r²SCAN+rVV10 run on AsH3 adsorbed on H-terminated Si(111), with one H on each top Si atom, coverage 0.87 × 10¹⁴ cm⁻², molecular state (remark: not checked against measurements) finished: adsorption energy, negative when adsorption is favourable = -0.13 eV
r²SCAN+rVV10 run on HfCp(NMe2)3 adsorbed on dried amorphous SiO2, with strained, exposed Si and 1.4 free OH per nm², coverage 0.69 per nm², intact (remark: this method missed its lab check; partly dissociated, with a bond stretched by over 18%; one small patch, and a learned potential made the glass; the surface is metastable, as it has a lower form) finished: adsorption energy, negative when adsorption is favourable = -3.56 eV
HSE06-D3//r²SCAN+rVV10 run on Br* on clean α-Al2O3(0001), θ = 0.73 nm⁻² (remark: not checked against measurements) finished: adsorption energy, negative when adsorption is favourable = -1.04 eV, adsorption energy using one-half the total energy of free Br2 as the zero = 0.11 eV
r²SCAN+rVV10 run on OH adsorbed on bare monoclinic HfO2(001), coverage 0.95 per nm², intact (remark: not checked against measurements; the surface is metastable, as it has a lower form; a bond of the surface opens) finished: adsorption energy, negative when adsorption is favourable = -2.79 eV
vdW-DF2 run on TiBr4 on the bare molybdenum (110) surface, coverage 0.89 × 10¹⁴ cm⁻², molecular state (remark: the same calculation in r2SCAN+rVV10 missed its lab check; partly dissociated, with a bond stretched by over 18%; at best metastable, as a reacted form is lower in r2SCAN+rVV10) finished: adsorption energy, negative when adsorption is favourable = -2.69 eV